| formula | space group | system | functional | remark | energy of substitution [eV] |
|---|---|---|---|---|---|
| SrMnCr2O8 | P-3, no. 147 | Mo_{Cr} defect, substituted fraction x = 1/6 | HSE | not the ground state; doubtful: it includes the strain energy of another functional's geometry | -2.01 |
| La4InTe3 | I4/mmm, no. 139 | Zn_{In} defect, substituted fraction x = 1/4 | PET-MAD-S 1.6 (machine-learned potential) | - | 0.64 |
| SnB2O3F2 | P31m | Al substituting for Sn, 1 in 8 | rVV10 | - | -0.02 |
| Ge13SiC2 | P1, no. 1 | Pb_{Ge} defect (site 2 of 13), substituted fraction x = 1/26 | DFT-LDA | doubtful: it includes the strain energy of another functional's geometry | 0.40 |